First-principles data

With HSE06, we obtain for a native Hf interstitial in monoclinic HfO<sub>2</sub> in P2<sub>1</sub>/c (charge -1, spin 1/2, about C1 symmetry, nucleus: O with 5 Hf at 2.12 to 2.30 Å, 2.19 Å from the atom with the most spin) an a<sub>iso</sub>(¹⁷O) of -13.8 MHz, an axial component of the ¹⁷O hyperfine tensor, (A∥ − A<sub>iso</sub>)/2 of -1.11 MHz, a nuclear quadrupole coupling constant of ¹⁷O of 1.65 MHz, an electric field gradient asymmetry parameter of 0.49, a Voronoi atomic spin population ρ of 0.006 electrons and a s-projected spin magnetization within the atom's PAW sphere of 0.001 electrons.
With DD-PBE0 on HSE06 geometries, we obtain for the Sn-C pair (Sn<sub>Si</sub>–C<sub>Si</sub>) in alpha-quartz SiO<sub>2</sub> in P3<sub>2</sub>21 (charge +1, spin 1/2, about C1 symmetry, nucleus: O with 2 Si at 1.60 to 1.62 Å, 2.56 Å from the atom with the most spin) an a<sub>iso</sub>(¹⁷O) of -4.13 MHz, an axial component of the ¹⁷O hyperfine tensor, (A∥ − A<sub>iso</sub>)/2 of -7.70 MHz, a nuclear quadrupole coupling constant of ¹⁷O of -5.47 MHz and a Voronoi atomic spin population ρ of 0.037 electrons.
Calculations on a substitutional Ge impurity at the Al site in corundum (Al<sub>2</sub>O<sub>3</sub>) (charge 0, spin 1/2, about C3 symmetry, nucleus: O with 4 Al at 1.84 to 1.99 Å, 4.18 Å from the atom with the most spin, mean of 3 alike) with DD-PBE0 on HSE06 geometries (remark: this charge is never the stable one) yield an a<sub>iso</sub>(¹⁷O) of -5.58 MHz, an axial component of the ¹⁷O hyperfine tensor, (A∥ − A<sub>iso</sub>)/2 of -0.81 MHz, a nuclear quadrupole coupling constant of ¹⁷O of 2.21 MHz and a Voronoi atomic spin population ρ of 0.005 electrons.
Calculations on N on O's site next to N on O's site in beta-Ga2O3 in C2/m (charge -1, spin 1/2, on the O site with 3 Ga at a mean 1.87 Å and the O site with 3 Ga at a mean 1.87 Å, about C2h symmetry, nucleus: O with 3 Ga at 1.83 to 1.97 Å, 2.95 Å from the atom with the most spin, mean of 4 alike) with r2SCAN on HSE06 geometries (remark: this charge is never the stable one; in a test radical the isotropic part was over 25% off the all-electron value) yield an a<sub>iso</sub>(¹⁷O) of -1.25 MHz and an axial component of the ¹⁷O hyperfine tensor, (A∥ − A<sub>iso</sub>)/2 of -1.13 MHz.
Calculations on a substitutional Sb impurity at the Ga site in ZnGaInO<sub>4</sub> in P2/m (Ga and Zn ordered in rows, charge +1, spin 1/2, about Cs symmetry, nucleus: O with 1 Ga at 1.91 Å, 2 Zn at 2.06 Å and 1 Sb at 2.15 Å, 2.15 Å from the atom with the most spin) with r2SCAN on HSE06 geometries (remark: this charge is never the stable one; in a test radical the isotropic part was over 25% off the all-electron value) yield an a<sub>iso</sub>(¹⁷O) of -72.2 MHz and an axial component of the ¹⁷O hyperfine tensor, (A∥ − A<sub>iso</sub>)/2 of -10.0 MHz.
Calculations on Fe on Zr's site in monoclinic ZrO2 in P21/c (charge +1, spin 5/2, about C1 symmetry, nucleus: O with 1 Fe at 1.96 Å and 3 Zr at 2.19 to 2.56 Å, 1.96 Å from the atom with the most spin) with r2SCAN on HSE06 geometries (remark: in a test radical the isotropic part was over 25% off the all-electron value) yield an a<sub>iso</sub>(¹⁷O) of -4.96 MHz and an axial component of the ¹⁷O hyperfine tensor, (A∥ − A<sub>iso</sub>)/2 of 1.60 MHz.